| Compound | Symmetry | Case | Theory | Remark | Result |
|---|---|---|---|---|---|
| wz-AlN with Si and compensating vacancies on 6.25% and 2.08% of the cation lattice sites, respectively | - | (0001) thin film under -1% biaxial strain, one quasirandom Al44Si3N48 supercell | r²SCAN+rVV10 | not checked against measurements | lattice constant a 3.064 Å; lattice constant c 4.992 Å |
| gas-phase dissociative ionization e⁻ + SiI(NMe2)3 → Si(NMe2)3⁺ + I + 2 e⁻ | - | - | PBE0-D3(BJ)//ωB97X-D3(BJ) | not checked against measurements | thermochemical threshold energy at 0 K 8.54 eV |
| beta-Si3N4 (0001) with 6.0 OH and 6.0 NH groups per nm² | - | dichlorobis(cyclopentadienyl)hafnium adsorbed, supercell area of 1.50 nm² | ωB97M-V//r²SCAN+rVV10 | not checked against measurements; the slab has a lower form | molecular adsorption energy (negative if bound) -0.90 eV |
| an isolated pair of neutral B and Rh atoms | - | lowest electronic state found, spin-unrestricted | scalar-relativistic LDA | unlike r2SCAN's | net number of unpaired spins (0.2 Å apart) 0.00 |
| gas-phase reaction [MoCl5]2 → 2 MoCl5 | - | - | a collision-limit estimate on CCSD(T)//PBE0-D3(BJ) | not checked against measurements; a ground state's spin is unsure | log10 of an upper bound on the high-pressure rate constant in s⁻¹ (200 °C) 12.5 |
| polar orthorhombic (Pca21) Hf0.5Zr0.5O2 with Mg on 3.12% of the cation sites and compensating vacancies on 1.56% of the O sites | - | (111) film at +1% biaxial strain, one quasi-random Zr16Hf15MgO63 cell, uniform polarization reversal through the tetragonal structure | r²SCAN+rVV10 | not checked against measurements; the tetragonal structure is distorted | switching barrier 42.1 meV per formula unit; energy of the reversed state relative to the start, with the dopants left in place 8.5 meV per formula unit; spontaneous polarization (half the charge switched along c) 47.2 μC/cm²; spontaneous polarization (normal to the film) 27.2 μC/cm² |
| amorphous SiO2 surface bearing 4.1 OH groups per nm² | - | reaction O-H* + HfCp2Me2 → O-Hf(C5H5)2Me* + CH4 (HfCp2Me2 = bis(cyclopentadienyl)dimethylhafnium) at a full inhibitor layer of butylphosphonic acid (bound by BuPO3H2 + OH* → PC4H10O3* + H2O; 3.4 per nm²), less one molecule per cell,, supercell area of 1.45 nm² | HSE06-D3(BJ)//r²SCAN+rVV10 | not checked against measurements; a spectator ligand has slipped on or left its metal; one patch of a glass that a learned potential made; the slab has a lower form | reaction energy (from the separated reactants to the adsorbed products) -0.87 eV; reaction energy (from the separated reactants to the separated products) -1.18 eV |
| first transition state for Si–Sn bond cleavage in SiH3-SnH3 (SiGeSn cluster model) by HF in water | - | 3 further explicit waters, etchant at 1 mol/L, associative path; at this point: Si-F forms and 2 H transfers | ωB97M-V/SMD//B3LYP-D4 | - | Si-Sn Wiberg bond order (bond to the leaving group) 0.79; intrinsic atomic orbital charge on the central Si 0.64 e; intrinsic atomic orbital charge on the leaving Sn 0.26 e; Si-F Wiberg bond order (forming bond) 0.28 |
| the gas-phase ion-pair formation e⁻ + AlMe2(nPr) → AlMe2⁺ + nPr⁻ + e⁻ | - | - | r²SCAN-D4//ωB97X-D3(BJ) | not checked against measurements | thermochemical threshold energy at 0 K 9.49 eV |
| C | Fd-3m, No. 227 | substitutional Nb dopant (Nb_C), growth conditions chosen to minimise the dopant's formation energy, chemical potentials of -1.38 eV (Nb) and 0.12 eV (C) referenced to the elements | r²SCAN with HSE06 band edges | not converged with the cell's size; not checked against measurements | formation energy with Fermi level at valence band top (charge +1) 12.38 eV; formation energy with Fermi level at valence band top (charge 0) 14.92 eV; formation energy with Fermi level at valence band top (charge -1) 18.58 eV; formation energy with Fermi level at valence band top (charge -2) 24.84 eV; formation energy with Fermi level in mid gap 14.92 eV |
| CaPdPb | Pnma | r2SCAN structure, axes b < a < c | LAK | - | ballistic conductance per area (across the (001) plane) 0.388 ×10¹⁵ S/m²; ballistic conductance per area (across the (100) plane) 0.303 ×10¹⁵ S/m²; ballistic conductance per area (across the (010) plane) 0.375 ×10¹⁵ S/m²; ballistic conductance per area (across the (110) plane) 0.355 ×10¹⁵ S/m²; ballistic conductance per area (across the (101) plane) 0.365 ×10¹⁵ S/m²; ballistic conductance per area (across the (011) plane) 0.395 ×10¹⁵ S/m² |
| sodium–tellurium neutral-atom pair in isolation | - | in the lowest electronic state located | scalar-relativistic r²SCAN | the basis may hold a barely bound electron too tightly | highest occupied orbital energy (0.2 Å apart) -0.98 eV; highest occupied orbital energy (0.4 Å apart) -0.02 eV |
| Cu2O(100) with 5.6 bridging OH per nm² (a model of copper's native oxide) | - | reaction O-H* + Ru(tmm)(CO)3 → O-Ru(CO)3(tmm·H)* (Ru(tmm)(CO)3 = tricarbonyl(trimethylenemethane)ruthenium) at a full inhibitor layer of (dimethylamino)trimethylsilane (bound by SiMe3(NMe2) + H* → SiC3H9* + C2H7N; 2.8 per nm²), 1.43 nm² cell, gas at 10 Pa | transition-state theory on r²SCAN+rVV10 | not checked against measurements; from a constrained structure, not a true saddle; the final products' energy is unknown; with estimated vibrations | log10 of the net rate per site in s⁻¹, ignoring competing reactions (150 °C) -41.6; log10 of the net rate per site in s⁻¹, ignoring competing reactions (250 °C) -33.8; log10 of the net rate per site in s⁻¹, ignoring competing reactions (350 °C) -28.5 |
| N diffusion in bulk Rh | - | - | DFT-PBEsol | the same calculation in r2SCAN missed its lab check | migration barrier of the interstitial N 1.40 eV |
| aqueous [Ce(C2H5O7P2)(OH)(H2O)5]⁻ | - | square antiprismatic, doublet, ligand bound by 2 phosphoryl O, protonated at alcohol O and phosphoryl O; ligand, in any protonation state: 1-hydroxyethane-1,1-diphosphonate | B3LYP-D4/C-PCM with no outer waters | - | highest harmonic wavenumber 3839 cm-1 |
| gas-phase dissociation CuH(vtms) → CuH + SiMe3(vinyl) | - | vtms: vinyltrimethylsilane | B2GP-PLYP-D3(BJ)//ωB97X-D3(BJ) | not checked against measurements | bond dissociation energy at 0 K 1.37 eV |
| gaseous BH(NHMe)2 | - | name: bis(methylamino)borane | CCSD(T)//ωB97X-D3(BJ) | - | vertical ionization energy 8.55 eV |
| wurtzite AlN:In with 8.33% cation substitution and In columns running along the c axis | - | no applied stress or strain, Al44In4N48 cell, mono-domain | DFT-PBEsol | the same calculation in r2SCAN+rVV10 missed its lab check | piezoelectric constant d33 5.7 pm/V; piezoelectric constant d31 -2.5 pm/V; piezoelectric constant d15 -3.5 pm/V; piezoelectric constant d33,f of a clamped film (along c) 4.26 pm/V |
| individual Cl adatom on a bare (100)-oriented cubic TaN substrate with structural distortion | - | - | transition-state theory on RPBE with rev-vdW-DF2's prefactor | the same calculation in r2SCAN+rVV10 missed its lab check on barriers; the program warned about an electronic state; a soft, vacancy-free slab, unlike the real crystal | rate per path of hopping in the easiest direction (25 °C) 240000 s⁻¹; rate per path of hopping in the easiest direction (100 °C) 6.1e+06 s⁻¹; rate per path of hopping in the easiest direction (250 °C) 2.4e+08 s⁻¹; rate per path of hopping in the easiest direction (400 °C) 1.9e+09 s⁻¹ |
| gas-phase reaction Bi(NEt2)3 → BiH(NEt2)2 + EtN=CHMe | - | - | PBE0-D3(BJ) | not checked against measurements | reaction enthalpy at 298 K 82.7 kJ/mol; reaction entropy at 298 K and 1 bar 200 J/(mol K) |
| an isolated pair of neutral F and Os atoms | - | lowest electronic state found, head-on collision, by centre-of-mass energy | scalar-relativistic Hartree-Fock | not checked against measurements | distance of closest approach (at 300 eV) 0.700 Å; distance of closest approach (at 1000 eV) 0.501 Å; distance of closest approach (at 3000 eV) 0.3414 Å |
| bare Cu(111) | - | reaction benzaldehyde → C7H5O* + H* (by C-H scission), 0.88 nm² cell, gas at 10 Pa | transition-state theory on rev-vdW-DF2//r²SCAN+rVV10 | this method missed its lab check on sticking probabilities | Arrhenius activation energy of the reaction from the adsorbed state (250 °C) 0.74 eV; log10 of the rate constant of the reaction from the adsorbed state in s⁻¹ (250 °C) 7.0; log10 of the reverse rate constant in s⁻¹ (250 °C) 10.0; log10 of the reaction probability per collision (250 °C) -6.6 |
| gaseous SnCl2(CO) | - | name: carbonyldichlorotin | ωB97X-D3(BJ) | - | Hirshfeld charge on the Sn atom 0.42 e; Hirshfeld charge on each Cl atom -0.26 e; Hirshfeld charge on the carbonyl ligand 0.10 e |
| amorphous phase of In-Ga-Zn-O with 2:3:1 cation stoichiometry | - | Ga atom (bonded to 5 O at 1.90 to 2.02 Å), quenched, defect-free, sample ID 2 | DFT-r2SCAN | such values missed their lab check; a learned potential made the glass | quadrupole coupling C_Q of ⁷¹Ga 16.0 MHz; field-gradient asymmetry η 0.41 |
| diamond cubic Si | Fd-3m | interstitial Al, charge +2, spin 1/2, about Td symmetry, nucleus: Si with 4 Si at 2.36 to 2.43 Å and 1 Al at 2.77 Å, 2.77 Å from the atom with the most spin, mean of 6 alike | DFT-HSE06 | the isotropic part lacks core polarization | isotropic ²⁹Si hyperfine coupling a -24.1 MHz; axial ²⁹Si hyperfine coupling b (A∥ = a + 2b) -1.04 MHz |
| a-SiCN:H with 39 at.% H (modeled as Si36N22C28H54) | - | reaction Si-N + H2 → Si-H + H-N of one molecule with one Si-N bond, a single 1.78 Å bond taken as typical, Si under attack has 3 Si–N and 1 Si–C bonds, leaving N bridges 3 Si with angles of 120° and 125° to the attacked bond | PBE0-D3(BJ) on r²SCAN+rVV10 geometries | the glass is a bond-switching model | calculated gap of the cell at Γ (before the molecule comes) 5.67 eV; calculated gap of the cell at Γ (with the molecule beside it, before it reacts) 5.67 eV; calculated gap of the cell at Γ (in the product) 5.66 eV |
| the gas-phase dissociative electron attachment e⁻ + AlEtCl2 → AlCl2⁻ + C2H5 | - | - | CCSD(T)//ωB97X-D3(BJ) | not checked against measurements | thermochemical threshold energy at 0 K 1.01 eV |
| Si–N bond scission by aqueous HF/H3PO4 in the SiN_x model cluster Si(OH)3-NH2 | - | 1 M pre-complexed etchant, +3 explicit H2O, associative route | ωB97M-V/SMD//B3LYP-D4 | this method missed its lab check; ωB97M-V's Si-N barriers are far below those from measured etch rates | gas-phase electronic part of the Gibbs energy barrier at 25 °C 53.3 kJ/mol; continuum solvation part of the Gibbs energy barrier at 25 °C -13.1 kJ/mol; zero-point part of the Gibbs energy barrier at 25 °C -12.2 kJ/mol; thermal enthalpy part of the Gibbs energy barrier at 25 °C 2.5 kJ/mol; entropic (-TΔS) part of the Gibbs energy barrier at 25 °C -5.9 kJ/mol |
| diffusion of the Sc self-interstitial along the Σ5 (210)[001] symmetric tilt grain boundary in L12 Al3Sc | - | - | DFT-r2SCAN | not checked against measurements; the defect's lowest form includes an antisite, and might come apart | segregation energy from the same defect in bulk Al3Sc (negative if bound) -3.60 eV |
| TaSi2 | P6222, No. 180 | Ta self-interstitial (Ta_i) | RPBE + transition-state theory with r²SCAN vibrations | the same calculation in r2SCAN missed its lab check on diffusion in compounds; a lower path may exist | log10 of the defect's own diffusion coefficient in cm²/s at 300 °C (in the basal plane) -7.9 |
| Mo(HN(CH3)2)(N(CH3)2)N adsorbed on Mo/N-terminated β-Mo2N(001) | - | - | rev-vdW-DF2 | this method missed its lab check | formation energy (against Mo(s), CH4(g), NH3(g) and H2(g)) 1.87 eV |
| Ta replacing a host Nb atom at the 180° domain wall lying in the (11-20) plane of ferroelectric LiNbO3 (R3c) | - | Y-wall geometry, charge state 0, defect at (0.5, 0.5, 0.5) in the paraelectric parent's rhombohedral setting, one defect per 82 Å² of wall area | PBEsol on r²SCAN+rVV10 geometries | not checked against measurements | barrier for the wall to step through the defect (easier direction) 0.139 eV; barrier for the wall to step through the defect (harder direction) 0.141 eV; highest overall climb for the wall to pass the defect (easier direction) 0.208 eV; highest overall climb for the wall to pass the defect (harder direction) 0.209 eV; barrier for the same area of wall without the defect 0.172 eV |